Simulation summary

BaCuNiAs2 in I-4m2, (100) surface, 6.3 Å film
functional: PBE
work function: 3.58 eV

SnSb, (100) film, about 15 Å thick, with Pb for the outermost Sn
functional: WC
work function: 3.97 eV

(100)-oriented NaAlGe surface in P4/nmm, 10.5 Å thin film
functional: SCAN
work function: 3.56 eV

Bi2InSbTe6, neutral vacancy on the Te sublattice (next to 4 Bi, 1 In and 1 Sb) in a sheet, 20 atoms per supercell
functional: r2SCAN
remark: doubtful
work function: 4.60 eV

AuCu3-type ScIn3 in Pm-3m, (111) surface, 12.9 Å film
functional: PBE
work function: 4.04 eV

WTiTeSe3, atomically thin sheet
functional: WC
remark: doubtful
work function: 5.16 eV

HfSn, film, in (11-20) orientation,, about 8 Å thick, with beryllium in place of the outermost hafnium
functional: PBEsol
work function: 4.15 eV

(001)-oriented Fe2CoPt surface in Cmcm, 6.1 Å thin film
functional: PBEsol
work function: 4.87 eV

VO2(R), (100) surface plane, 11.5 Å thin film
functional: PBE
work function: 5.82 eV
measured: VO2 (P21/c): work function 4.81 eV

nickeline (NiAs) in P6_3/mmc, (11-20) surface plane, 3.6 Å thin film
functional: PBE
work function: 4.62 eV

TiSb2 in I4/mcm, (101) surface, 8.7 Å film
functional: PBEsol
work function: 4.16 eV

(110)-oriented ordered Cs0.25K0.75 surface in P4/mmm, 15.1 Å thin film
functional: PBEsol
work function: 2.29 eV